DFT results

Formula  Method  Remark  Standard deviation among sites of the thermodynamic charge transition level (+1/-1) [eV]
F on O's site in amorphous InGaZnO4 of low density (4.75 g/cm³)  HISS  a learned potential made the glass; not checked against measurements; some of its traps are shallow in r2SCAN, and may ionise in a larger cell  0.27